{"compound": "Mn2InTiTe5", "space_group": "P3", "method": "r²SCAN+rVV10", "remark": "the magnetic order is undecided", "net magnetization [μ_B/atom]": 0.2}
{"compound": "BeO6", "space_group": "I-42d", "method": "DFT (r2SCAN)", "net magnetization [μ_B/atom]": 0.0}
{"compound": "GeSb2O7", "space_group": "C2221", "method": "r²SCAN+rVV10", "net magnetization [μ_B/atom]": 0.0}
{"compound": "SrPtSe2", "space_group": "P21/m", "method": "DFT (r2SCAN)", "net magnetization [μ_B/atom]": 0.0}